First-principles data

## Ca3PtAl3Sn2, (10-10) thin film, slab thickness of about 12 Å, surface indexed in the ordered cell
DFT (LDA) results
calculated band gap: 0.0 eV

## Ti2AlC (R3m), V substituting for Ti (site 1 of 2), 1 in 14
DFT-PBEsol results
density of states within about 0.4 eV of the Fermi level: 0.441 states/eV per atom

## In3Se4 (#215), point defect S_Se, on 1 of 16 sublattice sites
DFT-r2SCAN results
density of states within about 0.4 eV of the Fermi level: 0.340 states/eV per atom

## ordered Cd0.75Zn0.25S0.5Se0.5 (#38), point defect V_S (q = 0) (4-fold site), 32-atom cell, chemical potentials of the pure elements
DFT-r2SCAN results
remark: doubtful: it includes the strain energy of another functional's geometry
formation energy: 1.6 eV